First-principles data

[r2SCAN] amorphous In-Ga-Zn-O (In:Ga:Zn = 4:1:1), O atom (bonded to 3 In and 1 Zn; 2.79 Å from the defect) at interstitial H (charge -1; as H on metal; nearest metals Zn at 1.6 Å, In at 1.8 Å, In at 3.0 Å, Ga at 3.2 Å and In at 3.2 Å) (remark: such values missed their lab check; a learned potential made the glass; usually not the lowest form at this charge): ¹⁷O quadrupolar coupling constant C_Q = 1.91 MHz, η (EFG) = 0.83
[LAK on r²SCAN geometries] amorphous InGaZnO4 quenched at 3 K/ps, O atom (bonded to 2 Ga and 1 Zn; to 3 Ga without the defect; 2.70 Å from the defect) at an O vacancy (charge +2; the missing O was bonded to 1 In, 1 Ga and 2 Zn; nearest metals Zn at 2.1 Å, Zn at 2.3 Å, In at 2.5 Å, Zn at 3.0 Å and Ga at 3.1 Å) (remark: such values missed their lab check; a learned potential made the glass; includes a lasting rearrangement of the glass): ¹⁷O quadrupolar coupling constant C_Q = 3.58 MHz
[r²SCAN with semicore states] amorphous In-Ga-Zn oxide (In:Ga:Zn = 2:1:2), O atom (bonded to 2 In and 2 Zn at 2.02 to 2.25 Å), defect-free, quenched sample 2 (remark: such values missed their lab check; a learned potential made the glass; the sign means little, as η is near 1): ¹⁷O quadrupolar coupling constant C_Q = -2.41 MHz
[HSE06 on r²SCAN geometries] amorphous In-Ga-Zn-O (In:Ga:Zn = 3:1:2), O atom (bonded to 2 In, 1 Ga and 1 Zn; 2.34 Å from the defect) at an O vacancy holding one H (charge +1; as H on metal; the missing O was bonded to 2 In, 1 Ga and 1 Zn; nearest metals Zn at 2.0 Å, In at 2.1 Å, Ga at 2.3 Å, In at 2.5 Å and Zn at 3.2 Å) (remark: such values missed their lab check; a learned potential made the glass): ¹⁷O quadrupolar coupling constant C_Q = 2.43 MHz
[r2SCAN] amorphous In-Ga oxide (In:Ga = 1:2), O atom (bonded to 1 In and 2 Ga; to 3 Ga without the defect; 3.78 Å from the defect) at an O vacancy (charge 0; the missing O was bonded to 4 Ga; nearest metals Ga at 1.8 Å, Ga at 2.1 Å, Ga at 2.3 Å, Ga at 2.3 Å and Ga at 3.2 Å) (remark: such values missed their lab check; a learned potential made the glass): ¹⁷O quadrupolar coupling constant C_Q = 5.95 MHz, η (EFG) = 0.19
[r2SCAN] amorphous In-Ga-Zn oxide (In:Ga:Zn = 5:1:3), O atom (bonded to 4 In at 2.09 to 2.26 Å), defect-free, quenched sample 1 (remark: such values missed their lab check; a learned potential made the glass): ¹⁷O quadrupolar coupling constant C_Q = -2.17 MHz, η (EFG) = 0.51
[HSE06 on r²SCAN geometries] amorphous In-Ga-Zn-O (In:Ga:Zn = 1:3:6), O atom (bonded to 2 Ga and 2 Zn; to 2 Ga and 1 Zn without the defect; 3.43 Å from the defect) at an O vacancy (charge +2; the missing O was bonded to 1 Ga and 3 Zn; nearest metals Zn at 2.0 Å, Zn at 2.5 Å, Zn at 2.7 Å, Ga at 2.8 Å and Ga at 3.1 Å) (remark: such values missed their lab check; a learned potential made the glass; includes a lasting rearrangement of the glass): ¹⁷O quadrupolar coupling constant C_Q = 3.80 MHz
[LAK on r²SCAN geometries] amorphous In-Ga-Zn oxide (In:Ga:Zn = 1:3:2), O atom (bonded to 1 In and 2 Ga; 2.97 Å from the defect) at an O vacancy holding one H (charge +1; as H on metal; the missing O was bonded to 2 In and 1 Ga; nearest metals Ga at 1.8 Å, In at 2.1 Å, In at 2.2 Å, Ga at 3.1 Å and Ga at 3.2 Å) (remark: such values missed their lab check; a learned potential made the glass): ¹⁷O quadrupolar coupling constant C_Q = 5.43 MHz
[r2SCAN] amorphous In-Ga-Zn-O (In:Ga:Zn = 2:1:1), O atom (bonded to 3 In and 1 Zn at 2.10 to 2.27 Å), defect-free, quenched sample 2 (remark: such values missed their lab check; a learned potential made the glass): ¹⁷O quadrupolar coupling constant C_Q = -1.82 MHz, η (EFG) = 0.17
[LAK on r²SCAN geometries] indium zinc oxide (amorphous, 5 In per 1 Zn), O atom (bonded to 4 In at 2.10 to 2.29 Å), defect-free, quenched sample 1 (remark: such values missed their lab check; a learned potential made the glass): ¹⁷O quadrupolar coupling constant C_Q = -1.89 MHz
[r2SCAN] indium gallium oxide (amorphous, 3 In per 1 Ga), O atom (bonded to 4 In; 3.19 Å from the defect) at an O vacancy holding one H (charge -1; as H on metal; the missing O was bonded to 1 In and 2 Ga; nearest metals Ga at 1.8 Å, In at 2.0 Å, Ga at 2.7 Å, Ga at 3.0 Å and Ga at 3.5 Å) (remark: such values missed their lab check; a learned potential made the glass; it may ionize in a larger cell; metals trap two of the electrons, and in HSE06 such forms are almost never as stable as charge +1): ¹⁷O quadrupolar coupling constant C_Q = -3.20 MHz, η (EFG) = 0.79
[r2SCAN] amorphous In-Ga-Zn-O (In:Ga:Zn = 3:2:1), O atom (bonded to 2 In, 1 Ga and 1 Zn; to 1 In, 1 Ga and 1 Zn without the defect; 3.07 Å from the defect) at interstitial H (charge -1; as a hydroxyl; nearest metals Zn at 2.6 Å, Ga at 2.6 Å, In at 2.8 Å, Ga at 2.9 Å and Zn at 3.3 Å) (remark: such values missed their lab check; a learned potential made the glass; metals trap two of the electrons, and in HSE06 such forms are almost never as stable as charge +1; includes a lasting rearrangement of the glass): ¹⁷O quadrupolar coupling constant C_Q = 3.15 MHz, η (EFG) = 0.47
[r²SCAN with semicore states] amorphous form of Ga2O3, O atom (bonded to 3 Ga at 1.90 to 1.93 Å) (the lower in coupling of 2 such), defect-free, quenched sample 2 (remark: such values missed their lab check; a learned potential made the glass): ¹⁷O quadrupolar coupling constant C_Q = 5.81 MHz
[r2SCAN] gallium zinc oxide (amorphous, 1 Ga per 2 Zn), O atom (bonded to 1 Ga and 3 Zn at 1.86 to 2.20 Å), defect-free, quenched sample 2 (remark: such values missed their lab check; a learned potential made the glass): ¹⁷O quadrupolar coupling constant C_Q = -2.53 MHz, η (EFG) = 0.65
[LAK on r²SCAN geometries] amorphous In-Ga-Zn-O (In:Ga:Zn = 1:1:2), O atom (bonded to 1 In, 1 Ga and 2 Zn; 3.35 Å from the defect) at an O vacancy holding one H (charge +1; as H on metal; the missing O was bonded to 2 In and 2 Zn; nearest metals In at 1.9 Å, Zn at 2.5 Å, In at 2.6 Å, Zn at 3.0 Å and Zn at 3.4 Å) (remark: such values missed their lab check; a learned potential made the glass): ¹⁷O quadrupolar coupling constant C_Q = 4.04 MHz